| Formula | Method | Remark | Activation barrier relative to the adsorbed reactant [eV] |
|---|---|---|---|
| elementary step CH3C(O)CHC(CH2)O* + * → CH2C(O)CHC(CH2)O* + H* on Rh(211) | optB88-vdW//rev-vdW-DF2 | the same calculation in rev-vdW-DF2 missed its lab check | 0.59 |
| dissociation of adsorbed RhCl(CO) into adsorbed Rh(CO) and Cl on the Al/Rh-terminated RhAl(110) surface | rev-vdW-DF2 | this method missed its lab check | 0.57 |